At the DFT (r2SCAN) level, CrV2S6 in P-31m, trigonal (remark: doubtful: it includes the strain energy of another functional's geometry) shows a mixing energy relative to VS2 and CrS2 in the P-3m1 structure of 0.830 meV atom⁻¹.